First-principles data

Task: estimate the DFT-r2SCAN result for C substituting for Si at the coincidence interface of B20 CoSi(001) with Ti-terminated TiN(111) (substitutional solute on the Si sublattice at 0.6 Å from the interfacial plane, 1.15 nm² per solute, 6:15 supercell matching, rotation 0°, in-plane strain in TiN of 1.5% and -2.4%) (remark: not checked against measurements; an idealized interface, with no sites tried inside the TiN; may not be fully relaxed; the host has moments that may be an artifact; the interface was relaxed in a higher electronic state; the solute relaxes over 1 Å off that site).
Answer: impurity segregation energy with respect to a substitutional lattice site in bulk CoSi (negative if bound) -2.25 eV